{"formula": "PbSi11", "sg": "P3m1", "case": "As on the Si site (site 5 of 11), 1-in-44 replacement", "xc": "DFT (PBEsol)", "energy of substitution [eV]": 0.41}
{"formula": "GaTi2", "sg": "P63/mmc", "case": "Ge on the Ga site, 1-in-12 replacement", "xc": "DFT (LDA)", "energy of substitution [eV]": -0.65}